Calculated properties

Compound	Symmetry	System	Method	Remark	Result
gaseous InCl2(OPh)⁺	-	doublet, cation of: dichloro(phenoxo)indium	ωB97X-D3(BJ)	-	center-to-ligand d_min(In–Cl) 2.238 angstrom; longest In–Cl distance from the central atom to a ligand 2.252 angstrom; In–O distance 2.085 angstrom; Cl–In–Cl interatomic angle 141 °; narrowest Cl–In–O angle 107 °; widest Cl–In–O angle 112 °
third intermediate in the aqueous cleavage of the Si-N bond of Si(NHSiH3)(NH2)2-NHSiH3 (a cluster model of silicon nitride) by HF with H3O⁺	-	3 further explicit waters, etchant at 1 mol/L, its parts already together, associative path; at this point: adduct	ωB97M-V/SMD//B3LYP-D4	-	Si–N(leaving group) Wiberg bond index 0.64; IAO net charge q(Si) of the central atom 1.75 e; IAO charge on the leaving N -1.18 e
low-density a-InGaZnO4 (ρ = 4.75 g/cm³)	-	Zn atom (bonded to 4 O; 3.02 Å from the defect) at an O vacancy (charge 0; the missing O was bonded to 1 In and 3 Zn; nearest metals Zn at 1.6 Å, In at 1.6 Å, Zn at 2.3 Å, Zn at 3.0 Å and Zn at 3.1 Å)	LAK on r2SCAN geometries	such values missed their lab check; a learned potential made the glass; includes a lasting rearrangement of the glass	electric quadrupole interaction constant C_Q(⁶⁷Zn) -27.2 MHz
interstitial H near the orthorhombic Hf0.5Zr0.5O2(100)/amorphous Al2O3 interface	-	2.5 Å from interface 2 in a-Al2O3, bonded to 1 O for q = +1 and to 2 Al for q = -1	HSE06	one site in one model; this method missed its lab check	effective electron correlation energy, U_eff, of the defect in charge state 0 -4.25 eV
SiMe3Cl adsorbed on bare rutile TiO2(110)	-	non-dissociative adsorption, θ = 0.87 nm⁻²	RPBE-D3//r2SCAN+rVV10	not checked against measurements; depends on the slab's thickness; at best metastable, as a reacted form is lower in r2SCAN+rVV10	Ead (negative values indicate attraction to the surface) -0.83 eV
gas-phase dissociative ionization e⁻ + Ga(OiPr)2 → Ga(OiPr)⁺ + OiPr + 2 e⁻	-	-	B2GP-PLYP-D3(BJ)//ωB97X-D3(BJ)	not checked against measurements	0 K thermochemical threshold energy 10.55 eV
W	Im-3m	under a constant hydrostatic pressure of 8 GPa, in tension along [100], other stresses relaxed, stress and strain counted from the hydrostatic state	r²SCAN	-	length of the most stretched W–W bond at 0% tensile strain 3.142 angstrom; length of the most stretched W–W bond at 1% tensile strain 3.174 angstrom; length of the most stretched W–W bond at 2.5% tensile strain 3.221 angstrom; length of the most stretched W–W bond at 5% tensile strain 3.299 angstrom; length of the most stretched W–W bond at 7.5% tensile strain 3.378 angstrom; length of the most stretched W–W bond at 10% tensile strain 3.456 angstrom
gaseous TeHI	-	name: hydridoiodotellurium	ωB97X-D3(BJ)	-	harmonic vibrational wavenumber (mode 1 of 3, in increasing order) 236 cm^-1; harmonic vibrational wavenumber (mode 2 of 3, in increasing order) 640 cm^-1; harmonic vibrational wavenumber (mode 3 of 3, in increasing order) 2202 cm^-1
the reaction TiI4* + SiCl3* → TiI3* + SiCl3I* on Si-terminated TiSi(210) (axes b < c < a)	-	-	RPBE//rev-vdW-DF2	this method puts whole depositions too far uphill	energy of reaction with all species adsorbed separately 0.74 eV
SiHMe3 adsorbed on bare Mo(110)	-	non-dissociative adsorption, θ = 0.89 nm⁻²	r2SCAN+rVV10	this method missed its lab check; at best metastable, as a reacted form is lower in r2SCAN+rVV10	Ead (negative values indicate attraction to the surface) -0.55 eV
gaseous NF2Cl	-	name: chlorodifluoroamine	ωB97X-D3(BJ)	-	centre-to-ligand N–F distance 1.376 angstrom; N–Cl distance 1.744 angstrom; angle between the N–Cl and N–F bonds 105 °; F–N–F interatomic angle 102 °
rutile TiO2 with 2 Dy for Ti and 1 O vacancy in 12 formula units	-	lowest arrangement found, stress-free, space group P1	r2SCAN+rVV10	not checked against measurements; the rutile cell is partly reconstructed; the rutile cell can't hold a distortion that may lower it	mean Dy–X distance (X = bonded atom) 2.237 angstrom; minimum bond length around Dy 2.180 angstrom; effective coordination number of Dy 6; maximum Dy displacement from the ideal position 0.38 angstrom; mean Ti–X distance (X = bonded atom) 1.917 angstrom; minimum bond length around Ti 1.742 angstrom
CH3CH(CH3)NCH* → CH3CH(CH2)NCH* + H* on Al/Co-terminated CoAl(110)	-	-	r2SCAN+rVV10//rev-vdW-DF2	the same calculation in rev-vdW-DF2 missed its lab check; the slab's lower magnetic state isn't used	activation energy from the adsorbed reactant 0.84 eV
monoclinic (P21/c) Hf0.5Zr0.5O2 with La on 6.25% of the cation sites and compensating vacancies on 1.56% of the O sites	-	clamped to the polar phase's (111) plane at 0% biaxial strain, in its own lowest orientation, one quasi-random Hf15Zr15La2O63 cell	r2SCAN+rVV10	the monoclinic phase is strongly distorted	cell volume normalized per cation site 33.32 Å3; σin-plane, mean (+ tensile, − compressive) -7.7 GPa
OH-terminated amorphous Al2O3 (7.2 OH nm⁻²)	-	reaction O-H* + Mo(MeCp)(CO)2(NO) → O-Mo(CO)2(NO)* + MeCpH (Mo(MeCp)(CO)2(NO) = dicarbonyl(methylcyclopentadienyl)(nitrosyl)molybdenum) at a full inhibitor layer of acetic acid (bound by AcOH + OH* → C2H3O2* + H2O; 5.4 per nm²), less one molecule per cell,, cell footprint 1.11 nm²	optB88-vdW//r2SCAN+rVV10	not checked against measurements; a higher saddle may lie on the way; an unconfirmed saddle; one patch of a glass that a learned potential made; the reference layer relaxed to a lower form; the slab has a lower form	transition-state level, with the zero of energy at the separated reactants 1.75 eV; reaction barrier from the adsorbed state 2.89 eV; ΔETS, inhibited minus uninhibited surface, each at its best site 1.75 eV
zinc-blende Si0.5Ge0.5	F-43m, cubic	Nb atom occupying a Si lattice site (Nb_Si), ordered compound, not a random alloy, M_tot(q = 0) = 1 μB, M_tot(q = -1) = 2 μB	DD-r2SCAN	-	acceptor ionization energy (-/0) 0.39 eV; (-/0) CTL below the CBM 0.70 eV
freestanding Hf0.5Zr0.5O2 membrane with (111) faces and 5 cation layers, derived from the polar oIII polymorph (Pca2_1)	-	c-axis polarization, alternating hafnium and zirconium planes, H2O uptake of 5 per 45 Å² per side	one-shot HSE06 on r2SCAN+rVV10 orbitals and geometries	the same calculation in r2SCAN+rVV10 missed its lab check; includes the effect of the field from its faces' net charge	average adsorption energy E_ads per H2O molecule, referenced to the clean slab (negative if favourable) -0.887 eV
gas-phase dissociative electron attachment e⁻ + MoCp(CO) → Mo(CO)⁻ + Cp	-	-	r2SCAN-D4//ωB97X-D3(BJ)	not checked against measurements; a ground state's spin is unsure	0 K thermochemical threshold energy 3.08 eV
KCu4S3	P4/mmm, tetragonal	r2SCAN-relaxed structure	r²SCAN	-	resistivity–mean free path product for transport along a, constant-λ approximation 21.6 ×10⁻¹⁶ Ω m²; c-axis ρ₀λ figure of merit in the constant-mean-free-path approximation 108 ×10⁻¹⁶ Ω m²; resistivity-mean free path product ρλ in the constant-λ approximation (from the orientationally averaged conductivity) 29.5 ×10⁻¹⁶ Ω m²
hexagonal SiC (4H, P6₃mc) containing 7.6×10²⁰ P atoms/cm³ in place of 1.56% of the C atoms	-	periodic supercell, dopant charge state q = 0, h site next to 4 Si, undoped r2SCAN cell parameters, site point group 3m, SOC not included	TASK on r2SCAN geometries	not checked against measurements; another form is close in energy, and other methods may prefer it	EF − EC (rigid-band approximation, undoped host at the same electron concentration) 0.336 eV; DOS at the Fermi level in the rigid-band approximation (undoped host, same electron density) 5.2e+21 per eV per cm³
wurtzite GaN with Sb on 4.17% of the cation sites	-	stress-free, one quasi-random Ga46Sb2N48 cell, single domain	PBEsol	not checked against measurements	piezoelectric coefficient e31 -0.34 C/m2; piezoelectric coefficient e15 -0.24 C/m2; e31,eff of a substrate-clamped thin film -0.37 C/m2
V_O near the interface of m-ZrO2 (001) over amorphous SiO2	-	site bonded to 3 Zr atoms, 5.9 Å on the monoclinic ZrO2 side of interface 1	HISS	one site in one model; the same calculation in HSE06 missed its lab check	defect level (+2/+1) measured from the valence band edge of monoclinic ZrO2 4.14 eV; defect level (+1/0) measured from the valence band edge of monoclinic ZrO2 4.69 eV; defect level (0/-1) measured from the valence band edge of monoclinic ZrO2 5.79 eV
one O solute atom at a substitutional site 4.0 Å under the FM Co(0001) surface	-	off-site relaxation of O	BEEF-vdW on rescaled rev-vdW-DF2 geometries	the same calculation in rev-vdW-DF2 missed its lab check on pure metals	substitution energy E_sub with μ_O = E(H2O) − E(H2) in the gas phase and μ_Co from FM bulk Co 3.15 eV
Ta at the Σ5 (310)[001] symmetric tilt grain boundary in fcc Rh	-	substituting for Rh, 4.38 solute atoms per nm²	r²SCAN	-	minimum Ta-Rh distance 2.64 angstrom; tantalum solute charge by Bader partitioning 1.64 e; segregation-induced normal expansion of the grain boundary, relative to the undecorated boundary 0.09 angstrom